short-circuited V(111)/wurtzite AlN(0001)/V(111) capacitor, 8 cation planes thick, bcc V strained to fit the film, abrupt single-domain model, at the interface that the polarization points toward; r²SCAN+rVV10 (remark: not checked against measurements; an electrode reconstructed); areal density of contacts between nitrogen in the film and vanadium in the electrode 5.1 per nm²; shortest N(film)–V(electrode) distance 2.33 Å; mean contact distance between the film's nitrogen and the electrode's vanadium atoms 2.33 Å; areal density of contacts between aluminum in the film and vanadium in the electrode 30.9 per nm²; shortest Al(film)–V(electrode) distance 2.48 Å; mean contact distance between the film's aluminum and the electrode's vanadium atoms 2.74 Å